Calculated properties

CaZrP2O8 in P-3m1
functional: SCAN
remark: doubtful
hole mass (harmonic mean over directions): 2.722 m_e

Ca4PTe2Cl in I4/mmm
functional: GLLB-SC
hole mass (harmonic mean over directions): 0.982 m_e